Q: What does LDA give for the point defect Ge_P (next to 2 B) in GaB2P3 (#119) (1/15 substitution) (remark: doubtful: it includes the strain energy of another functional's geometry)?
A: The energy of substitution is 1.2 eV.

Q: What does MEAM (force field) give for fcc elemental magnesium(001) surface (t_film = 11.3 Å)?
A: The E_surf is 0.8 J/m².
In the lab, Mg (P63/mmc) shows a mean surface energy of 0.79 J/m².

Q: What does MACE-MPA-0 (machine-learned potential) give for β-gallium sesquioxide(100) surface (#12) (t_film = 17.9 Å)?
A: The E_surf is 0.4 J/m².

Task: estimate the PET-OMAD-S (machine-learned potential) result for the point defect V_In[0] in InLa3C (#221) (40-atom supercell, elemental reference states).
Answer: energy of formation 2.4 eV

Task: estimate the PBE result for Zn2PdTi(110) surface (#123) (t_film = 4.2 Å).
Answer: density of states within about 0.2 eV of the Fermi energy 0.945 states/eV per atom

Task: estimate the B3LYP result for Ge3Si3N8 (Imm2).
Answer: calculated largest energy gap near the Fermi level 3.966 eV and calculated ε(lowest unoccupied) − ε(highest occupied) 3.966 eV

Task: estimate the PBEsol result for InAl3AsSb3 (#160).
Answer: V/N 29 Å³ per atom

Task: estimate the PBE result for the point defect V_O[0] (site 2 of 4) in MnTi3O8 (#186) (calculated in a cell of 24 atoms).
Answer: average outward breathing displacement of the defect's nearest neighbours 0.152 Å and largest displacement magnitude among host-lattice atoms 0.251 Å

Q: What does PBEsol give for the (100) surface of Al3N2As (Imm2) (4.9 Å film)?
A: The electron affinity χ is 4.2 eV.

Task: estimate the HSE06 result for germanium disulphide(10-10) surface (#154) (t_film = 11.5 Å).
Answer: electron affinity χ 3.8 eV

Task: estimate the LDA+U result for the (110) surface of anatase TiO2 (I41/amd) (5.3 Å film).
Answer: calculated bandgap 3.2 eV
Measurements on bulk TiO2 (anatase, I41/amd) find a band gap of 3.2 eV.

Q: What does HSE06 give for Al3ScN4 (#215)?
A: The calculated bandgap is 4.5 eV.